Computed values

* O vacancy near the interface of HfO2/SiO2 on Si(001) (model 2), 1.1 Å into the amorphous HfO2 from interface 3, the second interface of SiO2 with HfO2, at a site bonded to 2 Hf + 1 Si: r2SCAN (remark: one site in one model; one charge is only metastable; the same calculation in HSE06 missed its lab check) energy of the +1/0 charge transition level above the valence-band maximum of silicon -0.57 eV
* P_Si–H complex near the SiO2/Si(001) interface (model 3), 0.3 Å into the Si from interface 1: r2SCAN (remark: one site in one model; one charge is only metastable; the passivant doesn't stay bonded at the defect; the same calculation in HSE06 missed its lab check) energy of the +2/+1 charge transition level above the valence-band maximum of silicon -0.42 eV, energy of the +2/0 charge transition level above the valence-band maximum of silicon -0.66 eV, energy of the +1/0 charge transition level above the valence-band maximum of silicon -0.90 eV